{"formula": "CrGe (chromium monogermanide)", "sg": "#198", "case": "+0.5% biaxial strain in the (001) plane", "xc": "PBEsol", "minimum optical phonon frequency ω_min at the Γ point (imaginary modes negative) [1/cm]": 132.5}